Simulation summary

| compound | symmetry | theory | result |
|---|---|---|---|
| NiAsO3 | #1 | r2SCAN+U | hole effective mass at 17° from the normal to the ac plane 1.0 m_e; valence-band hole effective mass at an angle of 18° to a 4.1 m_e; hole mass 14° off the ab-plane normal 7.1 m_e |
| Na2BeSiS4 | I-4 | r²SCAN | in-plane (ab) hole effective mass 1.4 m_e; hole effective mass along [001] 0.77 m_e |
| RbAgNiCl6 | #149 | r2SCAN+U+rVV10 | in-plane (ab) hole effective mass 4.3 m_e |
| Sr3Ga2As4 | #15 | r2SCAN+rVV10 | hole mass 10° off the ab-plane normal 0.17 m_e; valence-band hole effective mass at an angle of 10° to a 0.68 m_e; mh* along b 0.71 m_e |
| Rb5H4At | #12 | r2SCAN+rVV10 | effective hole mass parallel to a 1.7 m_e; mh* along b 2.8 m_e; hole effective mass perpendicular to the ab plane 19 m_e |
| C8H20N2O10 | #14 | r2SCAN+rVV10 | hole effective mass at 16° from [10−1] 10 m_e; mh* along b 22 m_e |
| TbDyAg2O4 | #164 | r²SCAN | in-plane (ab) hole effective mass 1.9 m_e; hole effective mass along [001] 6.0 m_e |
| C5H6FN3O3 | #11 | r2SCAN+rVV10 | hole effective mass mh* at 4° from [001] 3.2 m_e; mh* along b 3.4 m_e; mh at 4° to the (100) plane normal 35 m_e |